Simulation summary

hexagonal Be2Hf in P6/mmm, #191, (11-20) surface, film thickness 5.7 Å by PBEsol → E_vac − E_F 4.35 eV
LaPdMnGe2 in I-4m2, (100) surface, 4.2 Å film by HSE06 (remark: doubtful) → E_vac − E_F 3.68 eV
tetragonal Ba2Ca2SbBiS in I4mm, #107, (100) surface, film thickness 7.8 Å by r2SCAN → E_vac − E_F 2.81 eV
tetragonal Ba2InO4 in I4/mmm, #139, (001) surface, film thickness 13.1 Å by r2SCAN → E_vac − E_F 4.21 eV
hexagonal SrPdIn in P-62m, #189, (10-10) surface, film thickness 19.6 Å by HSE06 → E_vac − E_F 2.52 eV
Mg5VO6 in C2/m, (010) surface, 13.4 Å film by LDA+U → E_vac − E_F 2.75 eV
hexagonal Y4InSnC2 in P-6m2, #187, (11-20) surface, film thickness 3.6 Å by r2SCAN (remark: doubtful) → E_vac − E_F 2.35 eV
hexagonal Zr3Rh2PdAl3 in P-62m, #189, (10-10) surface, film thickness 18.5 Å by rev-vdW-DF2 → E_vac − E_F 4.11 eV
hexagonal Fe3Si (triiron silicide) in P63/mmc, #194, (0001) surface, film thickness 8.1 Å by HSEsol (remark: doubtful) → E_vac − E_F 4.87 eV
orthorhombic Au5Ag6Ga in Immm, #71, (001) surface, film thickness 6.0 Å by r²SCAN+SOC → E_vac − E_F 4.59 eV
Ta4Rh5In in P4/mmm, (110) surface, 4.1 Å film by r²SCAN+rVV10+SOC → E_vac − E_F 4.38 eV
rhombohedral Y2Ni2Se in R-3m, #166, (10-11) surface, film thickness 13.4 Å by BEEF-vdW → E_vac − E_F 3.04 eV
cubic TiNb2Mo in Fm-3m, #225, (110) surface, film thickness 4.5 Å by HSE06 → E_vac − E_F 4.37 eV
TiNb2Cu in P4mm, (110) surface, 6.9 Å film by BEEF-vdW → E_vac − E_F 4.51 eV
tetragonal La8Zn in I4/mmm, #139, (110) surface, film thickness 15.1 Å by r2SCAN → E_vac − E_F 2.89 eV
orthorhombic TaRhGe in Pnma, #62, (010) surface, film thickness 3.8 Å by PBEsol → E_vac − E_F 4.55 eV
Sr3Au2Ge2 in C2/m, (001) surface, 21.7 Å film by r2SCAN → E_vac − E_F 2.99 eV
Pt2AuZn3 in P4/mmm, (110) surface, 8.0 Å film by r²SCAN+SOC → E_vac − E_F 4.83 eV
tetragonal AlB2P2As in I-4m2, #119, (100) surface, film thickness 5.2 Å by r2SCAN (remark: doubtful: the cell's symmetry or starting geometry may have kept it from a lower structure) → E_vac − E_F 5.26 eV
tetragonal TaPt in P4/mmm, #123, (110) surface, film thickness 9.9 Å by PBEsol → E_vac − E_F 4.60 eV
MgNi4P2 in R-3m, (11-20) surface, 9.4 Å film by PBEsol → E_vac − E_F 4.71 eV
orthorhombic SnSi3C in Imm2, #44, (010) surface, film thickness 7.5 Å by PBEsol → E_vac − E_F 4.63 eV
tetragonal MnNi2Al3 in P4/mmm, #123, (110) surface, film thickness 7.9 Å by LDA → E_vac − E_F 4.76 eV
rhombohedral Ti2Mo3 in R-3m, #166, (11-20) surface, film thickness 11.0 Å by LDA → E_vac − E_F 4.98 eV
rhombohedral SrNiAl2 in R3m, #160, (11-20) surface, film thickness 4.2 Å by PBEsol → E_vac − E_F 3.70 eV
orthorhombic Sc3Cu in Immm, #71, (010) surface, film thickness 4.8 Å by vdW-DF2 → E_vac − E_F 3.57 eV
tetragonal YCuAs2 in I4/mmm, #139, (100) surface, film thickness 9.6 Å by GAM → E_vac − E_F 4.14 eV
orthorhombic Pd3Ag4 in Immm, #71, (100) surface, film thickness 5.6 Å by r2SCAN → E_vac − E_F 4.54 eV
orthorhombic MoCoGe4 in Pmc21, #26, (110) surface, film thickness 9.5 Å by PBEsol → E_vac − E_F 4.70 eV
AuSn4, (001) film, about 10 Å thick by r2SCAN → E_vac − E_F 4.49 eV
tetragonal Ta2Mn in I4/mmm, #139, (001) surface, film thickness 19.3 Å by LDA → E_vac − E_F 4.56 eV
tetragonal Mg5La2Y in I4/mmm, #139, (110) surface, film thickness 7.7 Å by HSE06 → E_vac − E_F 3.31 eV